Calculated properties

Q: What does r2SCAN meta-GGA give for RbVTeO6 in P1?
A: The enthalpy of formation is -1.8 eV/atom.